In₂AlP₂As in I4̄m2 / PET-OMAD-S (machine-learned potential) (remark: without LO-TO splitting) / ω_max(Γ) 393 cm-1
TlSbF6 in C2/m, -0.5% biaxial strain in the (001) plane / DFT-HSE06 / calculated smallest direct gap 5.544 eV
VGeSb in I4mm, lattice fixed to that of VGeAs / N12 / minimum optical phonon frequency ω_min at the Γ point (imaginary modes negative) 209.8 cm-1
TaMo₅ in Cmmm, at p = 5 GPa / DFT-PBEsol (remark: without LO-TO splitting) / ω_max(Γ) 277 cm-1
VCr in Pm3̄m / GW (G0W0@PBE) / electronic density of states near the Fermi level (within about 0.2 eV) 1.002 states/eV per atom / average Fermi velocity 4.285 10⁵ m/s
ordered Hf₂AlSi₀.₅Ge₁.₅ in Cm / SOGGA / calculated bandgap energy 0.00 eV
Na₂Mg₂PBi in P4mm / DFT-PBEsol / modulus of rigidity (Hill average) 17.98 GPa / aggregate Young's modulus Y (VRH) 45.33 GPa / elastic constant C11 71.27 GPa / elastic constant C12 6.57 GPa / elastic constant C13 17.58 GPa
Hf2Zr2Al3 in P6/mmm / SCAN / V/N 19.2 A^3/atom